DFT results

Ga4 N3 Sb1 in Pm was studied in DFT (r2SCAN), where its energy of formation equals -0.14 eV per atom.
Within DFT (r2SCAN), cesium vanadium chloride (CsVCl6) in R-3 is found to have an energy of formation of -1.51 eV per atom.